First-principles data

| Formula | Symmetry | Case | Functional | Remark | Magnetic moment per atom [μB per atom] | lab value |
|---|---|---|---|---|---|---|
| orthorhombic lanthanum cobalt oxide | Imma | FM ordering | PBEsol | - | 0.3 | LaCoO3 (phase not stated): saturation moment per atom 0.14 μB (film, 10 K, epitaxially strained on LSAT(111)) |
| trigonal nickel(II) bromide | P-3m1 | under 3 GPa pressure | r2SCAN | - | 0.7 | - |
| orthorhombic PtCo4Fe3 | Cmmm | uniaxial [001] strain of -2.4% | AM05 | - | 1.9 | - |
| monoclinic V2TiWO8 | Pm | - | RPBE | - | 0.3 | - |
| MnZnS2 | Cm | -0.5% biaxial strain in the (001) plane | PBEsol | - | 0.0 | - |
| orthorhombic manganese arsenide | Pnma | - | r2SCAN | doubtful: this method may have relaxed the cell to another structure than the given one | 1.8 | MnAs (NiAs type, P63/mmc): saturation moment per atom 1.7 μB |
| trigonal CoMn2O3 | P-3m1 | - | r2SCAN | - | 2.0 | - |
| VAu4 | I4/m | +2.4% biaxial strain in the (110) plane | PBE | - | 0.4 | unstrained VAu4 (I4/m): saturation moment per atom 0.2 μB (0 K, approximate value, ordered alloy) |
| L12 PtFe3 | - | - | rSCAN | - | 2.3 | saturation moment per atom 2.24 μB (Cu3Au type, 0 K, ordered state) |
| tetragonal Ga3Ni12Hf | P4/mmm | +1% (001) biaxial strain | PBE | - | 0.0 | - |
| orthorhombic Co2FeMn | Cmm2 | - | optB88-vdW | - | 1.9 | - |
| Gd2Sn2O7 | Fd-3m | -4.5% biaxial strain in the (001) plane | PBE | - | 1.3 | - |
| rutile-type vanadium(II) fluoride | - | -0.5% (001) biaxial strain | PBE | - | 1.0 | - |
| orthorhombic GaCo5Y3Eu2 | Cmcm | - | PBE+U | - | 1.0 | - |
| cubic Zn2Ti | Fd-3m | initial space group Fd-3m | PBE | - | 0.4 | - |
| tetragonal V2EuBaO6 | P4/mmm | - | PBEsol | - | 0.7 | - |
| triclinic V2HgP4O14 | P-1 | -2% (010) biaxial strain | PBE | - | 0.1 | - |
| cubic CrRb3O3 | P213 | - | PBE+U | - | 0.4 | - |
| hexagonal MgCuO2 | P-6m2 | - | PBE+D3(BJ) | - | 0.1 | - |
| monoclinic Ni4Pd3Pt2Fe3 | P2/m | - | PBEsol | - | 1.2 | - |
| hexagonal cesium manganese iodide | P63/mmc | +3% (0001) biaxial strain | revTPSS | - | 0.0 | - |
| hexagonal VBaSe3 | P63/mmc | FM ordering | LDA | - | 0.2 | - |
| Cr2MnSb3 | P-3m1 | +1% biaxial strain in the (0001) plane | LDA (VWN) | - | 1.3 | - |
| tetragonal Ru2ZrN3 | I4/mmm | with the lattice vectors of ZrNb2N3 | optB88-vdW | - | 0.2 | - |